DFT results

crystal	symmetry	theory	volume [A^3/atom]
NbRh2Cu	Fm-3m	HSE	14.1